Within GW (G0W0 from r²SCAN), LaZrTaO6 (P-31c) (on the lattice of LaTiTaO6) is found to have a calculated smallest direct gap of 6.359 eV.
the lanthanum selenide La2Se3 (P2_1/m) was studied in HISS, where its calculated smallest direct gap equals 2.494 eV. As measured, La2Se3 (I-43d) has a band gap of 2.3 eV.
Within B3PW91, PbSnSSe (R3m) (-3% biaxial strain in the (0001) plane, other dimensions held) is found to have a calculated smallest direct gap of 0.453 eV.
Within rVV10, XeCl2 (I4/mmm) (remark: doubtful: two programs disagree under rVV10) is found to have a calculated smallest direct gap of 2.381 eV.
Within MN12-SX, the scandium indium gallium nitride Sc2In2GaN5 (R-3m) is found to have a calculated smallest direct gap of 2.384 eV.
Al6N2P3As (P3m1) was studied in HSE, where its calculated smallest direct gap equals 0.166 eV, its shear modulus (Hill average) equals 49.28 GPa, its Young's modulus (Hill average) equals 127.7 GPa, its elastic constant C11 equals 162.1 GPa, its elastic constant C12 equals 74.15 GPa and its elastic constant C13 equals 61.22 GPa.
the francium cadmium chloride FrCdCl3 (Pm-3m) was studied in r²SCAN+SOC, where its calculated smallest direct gap equals 2.691 eV.
Within PBEsol0+SOC, Cu2ScAlS3Se (P1) is found to have a calculated smallest direct gap of 3.419 eV.